Calculated properties

HSE06 gives wurtzite zinc monoselenide a calculated band-gap energy of 2.38 eV. In the lab, it shows a band gap of 2.83 eV (wurtzite, 300 K, direct).
r2SCAN+rVV10 predicts that Li2HfP2 [P-3m1] has a calculated band-gap energy of 0.00 eV.